First-principles data

According to DFT-r2SCAN, the (010) Ta$_2$NbTe$_6$ surface (C2/m, No. 12) (5.4 Å thick film) has a calculated VBM–CBM gap of 0.00 eV. At the DFT-r2SCAN level, Al$_6$AsP$_2$Sb$_3$ (P31m, No. 157) shows an average electron effective mass of 0.17 m0. According to DFT-PBE, the (100) surface of TiBrCl (P4/nmm) (9.2 Å film) has an average nearest-neighbour interatomic distance of 2.619 Å, a separation of the film's two opposite outermost atomic planes of 7.744 Å and a closest atom–atom distance of 2.520 Å. According to DFT-PBE, orthorhombic ordered Ba₀.₅Sr₀.₅HfO₃ (Cmmm) has an average electron effective mass of 0.48 m0. At the DFT-PBE level, the (11-20) surface of TiWCP (R3m) (6.3 Å film) (remark: doubtful: it includes the strain energy of another functional's geometry) shows an E$_{surf}$ of 2.10 J m⁻². At the DFT-PBEsol level, the (110) zinc-blende AlP surface (F$\bar{4}$3m, No. 216) (11.6 Å thick film) shows a calculated VBM–CBM gap of 1.16 eV. In experiments on bulk AlP (F-43m), the band gap is 2.45 eV (300 K, indirect). According to DFT-r2SCAN, TiTa$_2$NbC$_4$ (P2/m, No. 10) (remark: doubtful: it includes the strain energy of another functional's geometry) has a ΔE$_f$ of -0.84 eV per atom. According to DFT-PBEsol, a 2D sheet of TiPt₂TeSSe₄ has a mixing enthalpy ΔH$_{mix}$ with respect to TiPt$_2$S$_2$Se$_4$ and TiPt$_2$Te$_2$Se$_4$ in the same 2D structure of 42.89 meV per atom. At the DFT-PBEsol level, the (100) TaNbO$_5$ surface (Pmn2$_1$, No. 31) (5.8 Å thick film) shows an ionisation energy of 6.18 eV. At the r²SCAN+D3(BJ) level, gallium incorporated on the silicon sublattice (site 2 of 3) in Ge$_3$Si$_3$C$_2$ (P3m1, No. 156) (on 1 of 12 sublattice sites) (remark: doubtful: it includes the strain energy of another functional's geometry) shows a substitution energy E$_{sub}$ of -1.25 eV. At the HSE06@PBE level, the (11-20) surface of GaAlN2 (P3m1) (7.9 Å film) shows a conduction band minimum below the vacuum level of 3.30 eV. According to vdW-DF-C09, SnGeS2Se2 (Pm) (remark: doubtful: the gap is so narrow that the bands may be inverted) has an average electron effective mass of 0.39 m0. At the vdW-DF-cx level, Ge4Si3C (R3m) shows a N(E) within ~0.4 eV of E$_F$ of 0.106 states/eV per atom. At the DFT-PBEsol level, the (11-20) surface of VTaC2 (R-3m) (6.2 Å film) shows a N(E) within ~0.2 eV of E$_F$ of 0.582 states/eV per atom. According to DFT-PBE, the (100) δ-NbNi$_3$ surface (6.4 Å thick film) has an average nearest-neighbour interatomic distance of 2.511 Å, a separation of the film's two opposite outermost atomic planes of 4.224 Å and a closest atom–atom distance of 2.451 Å. At the DFT-PBEsol level, AgBiO2 (R-3m) shows a cell parameter a of 3.646 Å, a c-axis length of 18.91 Å, a density ρ of 7.983 g/cc, an average nearest-neighbour interatomic distance of 2.122 Å and a mean nearest-neighbour (NN) distance of bismuth for a coordination number of 6 of 2.383 Å.